{"formula": "IrSbS", "sg": "Pca21", "case": "electrons", "xc": "r2SCAN + SOC", "maximum PF/τ at 300 K with a Seebeck coefficient of at least 100 μV/K in magnitude [×10¹⁰ W/(m K² s)]": 3.2, "maximum PF/τ at 600 K with a Seebeck coefficient of at least 100 μV/K in magnitude [×10¹⁰ W/(m K² s)]": 8.7}
{"formula": "AuF", "sg": "P21/m", "case": "electrons", "xc": "HSE06 + SOC", "maximum S²σ/τ at 300 K [×10¹⁰ W/(m K² s)]": 17, "maximum S²σ/τ at 600 K [×10¹⁰ W/(m K² s)]": 48, "maximum S²σ/τ at 900 K [×10¹⁰ W/(m K² s)]": 74}
{"formula": "HgCd2Se2S", "sg": "Cmc21", "case": "electrons", "xc": "r2SCAN + SOC", "remark": "The undoped crystal's own electrons and holes change the coefficient by 10 μV/K or more up to 10¹⁸ per cm³ at 900 K, and the second set's often at heavier doping and lower temperature too. Those values hang on the gap, and on giving electrons and holes the same relaxation time. r2SCAN usually makes a gap too narrow. HSE06 gives these bands a gap of 1.11 eV", "maximum S²σ/τ at 300 K [×10¹⁰ W/(m K² s)]": 1.1, "maximum S²σ/τ at 600 K [×10¹⁰ W/(m K² s)]": 2.9, "maximum S²σ/τ at 900 K [×10¹⁰ W/(m K² s)]": 5.4}
{"formula": "CsSmS2", "sg": "P63/mmc", "case": "electrons", "xc": "HSE06", "maximum S²σ/τ at 300 K [×10¹⁰ W/(m K² s)]": 11, "maximum S²σ/τ at 600 K [×10¹⁰ W/(m K² s)]": 30, "maximum S²σ/τ at 900 K [×10¹⁰ W/(m K² s)]": 51}
{"formula": "YAg2SbS4", "sg": "P2/m", "case": "holes", "xc": "HSE06 + SOC", "maximum PF/τ at 300 K with a Seebeck coefficient of at least 100 μV/K in magnitude [×10¹⁰ W/(m K² s)]": 15}
{"formula": "HgCdTeSe", "sg": "R3m", "case": "holes", "xc": "r2SCAN + SOC", "remark": "The undoped crystal's own electrons and holes change the coefficient by 10 μV/K or more up to 10¹⁹ per cm³ at 300 K, up to 10¹⁹ at 600 K and up to 10²⁰ at 900 K, and the second set's often at heavier doping and lower temperature too. Those values, of which some even have their sign reversed, hang on the overlap, and on giving electrons and holes the same relaxation time. r2SCAN can close a real gap. HSE06 gives these bands a gap of 0.10 eV", "maximum PF/τ at 300 K with a Seebeck coefficient of at least 100 μV/K in magnitude [×10¹⁰ W/(m K² s)]": 3.4}
{"formula": "Al2GeS", "sg": "I-42d", "case": "electrons", "xc": "HSE06 + SOC", "maximum S²σ/τ at 300 K [×10¹⁰ W/(m K² s)]": 5.3, "maximum S²σ/τ at 600 K [×10¹⁰ W/(m K² s)]": 18, "maximum S²σ/τ at 900 K [×10¹⁰ W/(m K² s)]": 35}
{"formula": "tetragonal BaTiO3", "sg": "P4mm", "case": "holes", "xc": "HSE06 + SOC", "maximum S²σ/τ at 300 K [×10¹⁰ W/(m K² s)]": 14, "maximum S²σ/τ at 600 K [×10¹⁰ W/(m K² s)]": 28, "maximum S²σ/τ at 900 K [×10¹⁰ W/(m K² s)]": 47}